First-principles data

Si(100)-(2×1):I with one I on each dimer atom, etch step (*Si)2(*SiI)SiI + I2(g) → (*Si)2SiI2 + *SiI2 (I2 breaking the Si-Si dimer bond), 1.18 nm² cell | transition-state theory on RPBE//r2SCAN+rVV10 (remark: r2SCAN+rVV10 missed its lab check on barriers; a lower path may exist; includes the strain of a crowded layer) | log10 of the rate of crossing the barrier in s⁻¹ (from the gas at 1 Torr, per free site, 25 °C) -65.5 | log10 of the rate of crossing the barrier in s⁻¹ (from the gas at 1 Torr, per free site, 250 °C) -36.5 | log10 of the rate of crossing the barrier in s⁻¹ (from the gas at 1 Torr, per free site, 600 °C) -21.0